Calculated properties

Formula & Space group & Case & Method & Remark & Result \\
\hline
PdPt2Ni & Pmmm, #47 & - & PBE & - & density of states within about 0.2 eV of the Fermi level 1.567 states/eV per atom; mean Fermi velocity 2.708 10⁵ m/s; spin polarisation near the Fermi level -36.63 %; largest spin moment on one atom 0.811 μB \\
RbCu4S3 & P4/mmm & P substituting for S (8-fold site), 1 in 12 & MACE-MPA-0 (machine-learned potential) & - & substitution energy -0.25 eV \\
Ge3Si3N8 & P-6 & neutral Cu interstitial, 28-atom cell, from the pure elements & LDA & doubtful: it includes the strain energy of another functional's geometry & formation energy 3.60 eV \\
ordered Na0.5Li0.5Ta0.5Nb0.5O3 & R3, #146 & - & PBE & - & volume 11.8 Å³/atom \\